Simulation summary

With DD-r²SCAN + one-dimensional multiphonon theory with HSE06 coupling, we obtain for a complex of Hf-site Si and a missing O atom in HfZrO4 in Pc (on the O site with 2 Hf + 2 Zr neighbours at a mean 2.19 Å, net spin 1 μB at charge +1 and 0 μB at charge 0, in a metastable form at charge 0) (remark: one charge is never the lowest (negative U); other routes probably dominate; such values missed their lab check badly, and real capture can be far faster) an electron trapping cross-section at 300 K, direct multiphonon mechanism, trap charge +1 before capture of 1.7e-16 cm².
Calculations on an In atom (bonded to 5 O and 1 H; to 5 O without the defect; 1.89 Å from the defect) at interstitial H (charge -1; as H on metal; nearest metals Zn at 1.8 Å, In at 1.9 Å, In at 2.3 Å, Zn at 2.8 Å and Zn at 3.2 Å) in amorphous In-Zn oxide (In:Zn = 1:2) with DFT (r2SCAN) (remark: such values missed their lab check, which had only other elements; a learned potential made the glass; usually not the lowest form at this charge; includes a lasting rearrangement of the glass) yield a ¹¹⁵In quadrupolar coupling constant C_Q of 242 MHz and a η (EFG) of 0.85.
With RPBE, we obtain for grain-boundary diffusion of O along the (10-12)[1-210] symmetric tilt boundary of hcp Ti (remark: the same calculation in r2SCAN missed its lab check; not relaxed in its magnetic state) a Q along [1-210] (formation + migration) of 1.27 eV, a Q along [10-1-1] (formation + migration) of 1.53 eV, an activation energy in the easiest direction minus the bulk value of -0.67 eV and an activation energy of the triple product sδD_gb minus that of bulk diffusion (easiest direction) of -0.75 eV.
Calculations on O-site C in hexagonal La2O3 (charge 0, spin 1, on the O site with 6 La at a mean 2.73 Å, about C2h symmetry, nucleus: La with 6 O at 2.34 to 2.74 Å and 1 C at 2.80 Å, 2.8 Å from the atom with the most spin, mean of 2 alike) with hybrid DFT (HSE06) yield a site spin magnetisation (Voronoi-cell integration) of 0.019 electrons, a Ns↑ − Ns↓ in the atom's PAW sphere of 0.001 electrons, a p-orbital spin population in the atom's PAW sphere of 0.005 electrons, a d-projected spin magnetization within the atom's PAW sphere of 0.003 electrons and an atomic f spin population ρf (PAW sphere) of 0.004 electrons.
Calculations on C on O's site near the interface of amorphous Al2O3 on amorphous InGaZnO4 (0.1 Å into the amorphous InGaZnO4 from interface 2) with HISS (remark: one site in one model; one charge is only metastable; the glass itself may hold the carrier; includes a wider rearrangement of the stack; an unsure charge correction; its depth differs with its charge; the same calculation in HSE06 missed its lab check) yield a thermodynamic transition level ε(+4/+3) relative to the valence band maximum of amorphous InGaZnO4 of 3.77 eV and a thermodynamic transition level ε(+2/+1) relative to the valence band maximum of amorphous InGaZnO4 of 3.62 eV.
Calculations on interstitially incorporated Rh in amorphous As2Se3 (charge +2, Fermi level at mid-gap, mean over cells' lowest sites) with DD-PBE0 on r²SCAN geometries (remark: not checked against measurements; a learned potential made the glass; the guest binds to a flaw of the glass in some cells; charge or spin leaves the guest in some cells) yield an insertion energy relative to an isolated Rh atom of -4.80 eV.
Calculations on Zr-site Au in m-ZrO2 (net spin 1 μB at charge -2 and 0 μB at charge -3, in a metastable form at charge -2) with HISS (remark: it has rearranged away from the named sites; other motions may carry the capture; one vibration describes it poorly; such barriers missed their lab check, and real ones can be far lower) yield a Marcus activation energy for electron capture by the defect in charge state -2 of 0.05 eV.
With r²SCAN+rVV10 with HSE06 band edges, we obtain for S-site Bi in stibnite Sb2S3 in Pnma (on the 4c site with 3 Sb neighbours at a mean 2.75 Å) (remark: spin-orbit coupling matters here, and is left out; this method missed its lab check) a (3+/5+) thermodynamic transition level above the valence band edge of 0.48 eV and a (3+/5+) thermodynamic transition level below the conduction band edge of 1.34 eV.
With r²SCAN+rVV10 + harmonic transition-state theory on rescaled rev-vdW-DF2 geometries and vibrations, we obtain for outward diffusion of F at the Ni-terminated δ-Ni2Si(100) surface (axes b < a < c, 1.9 F atoms/nm², from its most stable site up to 2.15 Å deep to that on the surface) (remark: not checked against measurements; rough, as the saddle is mainly a motion of other atoms; the saddle leads to a state with a displaced host atom) a log₁₀(k/s⁻¹) at 200 °C of 8.6, a log₁₀(k/s⁻¹) at 300 °C of 9.3 and a log₁₀(k/s⁻¹) at 400 °C of 9.9.
With DFT-PBEsol, we obtain for a single Sb adatom at a close-packed step of Ir(100) an energy at the lower step edge relative to the terrace of 0.076 eV.
Calculations on the oxidative addition RuCl4(g) + HI(g) → RuHCl4I(g) with transition-state theory with Eckart tunneling on PBE0-D3(BJ)//ωB97X-D3(BJ) (remark: the same calculation in ωB97M-V missed its lab check on rates; a ground state's spin is unsure; spin-contaminated; needs a change of spin, so may be far slower; a far lower saddle may exist; may be far slower at low pressure; a path in another spin may be far faster) yield a log10 k (k in cm³ molecule⁻¹ s⁻¹, 100 °C, triplet path, high-pressure limit) of -27.9, a log10 k (k in cm³ molecule⁻¹ s⁻¹, 200 °C, triplet path, high-pressure limit) of -24.6, a log10 k (k in cm³ molecule⁻¹ s⁻¹, 300 °C, triplet path, high-pressure limit) of -22.4 and a log10 k (k in cm³ molecule⁻¹ s⁻¹, 400 °C, triplet path, high-pressure limit) of -20.8.
Calculations on MoI4 adsorbed on Si-terminated tetragonal MoSi2(112) precovered with 4.0 N(CH3)2 per nm² (1.24 nm² cell) with r²SCAN+rVV10//rev-vdW-DF2 (remark: the same calculation in rev-vdW-DF2 missed its lab check on clean surfaces; it may split as it lands) yield a chemisorption or physisorption energy (negative if bound) of -0.75 eV.